Computed values

| formula | symmetry | system | method | result |
|---|---|---|---|---|
| Au3 Sn1 | Pmmn | - | HSE06 | calculated energy gap 0.00 eV |
| Ag1 Cd1 Zr2 | P4/mmm | - | r²SCAN+SOC | density of states within about 0.2 eV of the Fermi energy 1.014 states/eV per atom; Fermi-surface average of v_F 3.995 10⁵ m/s |
| Ni3Ag3O4 | R-3m | - | PBEsol+DMFT | maximum PM-phase persistent d-shell moment 1.583 μ_B; highest instantaneous on-site magnetic moment of the d electrons 1.711 μ_B |
| Bi2 Ga1 In1 | Pmm2 | keeping the InGaSb₂ lattice | HSE06 | density of states within about 0.2 eV of the Fermi energy 0.310 states/eV per atom; Fermi-surface average of v_F 13.89 10⁵ m/s |